First-principles data

Compound & Space group & System & Theory & Remark & Result \\
\hline
CaGdPTe & R3m & - & PBEsol & without LO-TO splitting & highest optical phonon frequency at Γ 246 cm^-1 \\
Zr$_{6}$CBi & R$\bar{3}$ & - & AM05 & - & E$_{form}$ -0.3 eV atom⁻¹ \\
O1-NiO$_{2}$ & - & +1.6% [1$\bar{1}$00] uniaxial strain, lateral dimensions fixed & HSE06+D3 & doubtful & hole effective mass (harmonic mean over directions) 1.833 mₑ \\
zinc blende BeS & F$\bar{4}$3m & ε$_{biax}$ = -2% in the (001) plane & LDA (VWN) & - & m$_{e}$* 0.36 mₑ \\
HfH$_{2}$Te$_{2}$ & C2/m & - & LDA & doubtful: it includes the strain energy of another functional's geometry & E$_{form}$ -0.5 eV atom⁻¹ \\
ordered Zn0.4Cd0.6Se0.1S0.1Te0.8 & P1 & (001) plane strained biaxially by +1% & PBEsol & - & theoretical electronic band gap 0.7 eV \\
RuIrNi$_{3}$Al$_{5}$ & P1 & - & BEEF-vdW & - & theoretical electronic band gap 0.0 eV \\
La$_{6}$AgAuO$_{12}$ & C2/m & - & HSE06 & - & theoretical electronic band gap 2.7 eV \\
Cu$_{4}$Zn$_{2}$SiGeS$_{8}$ & C2 & +3% [010] uniaxial strain, lateral dimensions fixed & HSE06 & - & mean nearest-neighbour distance 2.255 angstrom; shortest S nearest-neighbour distance 2.158 angstrom; longest S bond length in the first coordination shell 2.396 angstrom \\
SrCdO2 & P4/mmm & - & PBEsol & - & E$_{form}$ -1.9 eV atom⁻¹ \\
MoW$_{5}$Ir$_{4}$Ni$_{2}$ & Cm & +2.4% (001) biaxial strain, out-of-plane dimension fixed & PET-OMAD-S (machine-learned potential) & - & ΔE vs. the undeformed cell 32.42 meV per atom; mean in-plane stress σ$_{∥}$ (positive = tensile) 14.43 GPa \\
Ba$_{2}$MgF$_{6}$ & I4/mmm & applied [001]–[100] shear of +2.25% & HSE06 & - & theoretical electronic band gap 9.1 eV \\